Calculated properties

Be2Hg8Se6TeS3 (No. 5) by PET-OMAD-S (machine-learned potential) -> average volume per atom 25.6 Å³ per atom
Rh2In2Sn (No. 164) by DFT-r2SCAN -> a 4.458 Å, unit cell dimension c 5.556 Å, volumetric mass density 9.625 g cm⁻³, average distance from each atom to its closest neighbor 2.719 Å, shortest interatomic distance 2.695 Å
Ta4Nb3 (No. 191) by DFT-r2SCAN -> a 5.213 Å, unit cell dimension c 5.485 Å, volumetric mass density 12.89 g cm⁻³, average distance from each atom to its closest neighbor 2.713 Å, average distance between Nb and its 4 nearest neighbours 2.607 Å
Ba2SrZn2Ga2 (11-20) (No. 166), t_film = 9.0 Å by optB88-vdW -> mean density of states in a window of roughly ±0.2 eV centred on E_F 0.810 states/eV per atom
Hf2ZrIn3 (No. 65) by r2SCAN+SOC -> average volume per atom 21.5 Å³ per atom
V5Mo3 (No. 123), Hf_Mo defect (site 2 of 2), site fraction 1/12 by DFT-PBEsol -> energy of substitution 1.08 eV
LaCrSe3 (010) (No. 62), t_film = 3.9 Å by PBEsol+DMFT -> largest long-lived d-shell local moment in the paramagnetic state 2.909 μ_B, largest instantaneous d-electron local moment 3.241 μ_B
Ca2PdCuAl4 (010) (No. 38), t_film = 4.2 Å by vdW-DF2 (remark: doubtful: it includes the strain energy of another functional's geometry) -> surface energy γ 0.87 J/m2
La5SnTe4 (No. 87) by mBEEF -> mean density of states in a window of roughly ±0.2 eV centred on E_F 0.607 states/eV per atom
CaAg2Sn (No. 59), Hf_Ca defect, site fraction 1/8 by DFT (LDA) (remark: doubtful: it includes the strain energy of another functional's geometry) -> energy of substitution 1.31 eV
In3AlN2As2 (No. 6) by DFT-PBEsol -> average volume per atom 22.1 Å³ per atom
Y4FeZn3 (P4/mmm), neutral Zn-on-Fe antisite, 32-atom cell by HISS (remark: doubtful: the cells may be in different spin or electronic states, so their differences needn't come from the stated change) -> mean density of states in a window of roughly ±0.4 eV centred on E_F 0.564 states/eV per atom, spin polarization ratio near the Fermi energy 0.29 %, total spin moment m_s of the cell 5.219 μ_B, maximum atom-resolved spin moment 2.876 μ_B